| formula | space group | case | functional | result |
|---|---|---|---|---|
| HfZr7C4As | R3m | - | DFT (PBEsol) | atomic volume 17.2 Å³/atom |
| orthorhombic GaInPAs | Pmm2 | - | M08-SO | calculated E_gap 2.70 eV |
| Ir2PtPd | P4/mmm | - | DFT (PBEsol) | atomic volume 14.4 Å³/atom |
| monoclinic PtS2F2 | C2/m | - | N12-SX | density of states N(E) averaged over approximately E_F ± 0.2 eV 0.248 states/eV per atom |
| trigonal Lu2YLa3O9 | P3m1 | +1.5% uniaxial strain along [0001] | DFT (PBEsol) | atomic volume 14.5 Å³/atom |
| MnBAsO | Pmc21 | - | rMS-RPBEl | net spin moment 0.00 Bohr magnetons per atom |
| SrMg4O5 | C2/m | +1.5% biaxial strain in the (001) plane | DFT (r2SCAN) | maximum first-shell Sr–neighbour separation r_max 2.524 angstrom; out-of-plane strain normal to (001) -1.997 % |
| tetragonal Ti2SrEuO6 | I-42m | at 2 GPa | PET-OMat-S (machine-learned potential) | atomic volume 12.0 Å³/atom |